Computed values

[HSE06] LaRhIr2 (R-3m): calculated band-gap energy = 0.0 eV
[r2SCAN+rVV10] Pb2SnS2Cl2 (C2/m): E_hull = 116 meV per atom, atomization energy per atom = 3.49 eV per atom, mass density = 5.46 g cm⁻³, E_form (SOC) = -0.789 eV per atom
[r²SCAN] Y5Zn2Sb (I4/mcm): Re εr at 633 nm wavelength = -2.6, imaginary part of the dielectric constant at a wavelength of 633 nm = 12
[r2SCAN+rVV10] C7H7CoNO6 (C2/c): electron effective mass me* at 14° from c = 3.0 m0, electron effective mass me* along the b direction = 5.0 m0, electron effective mass at 14° from the normal to the bc plane = 5.1 m0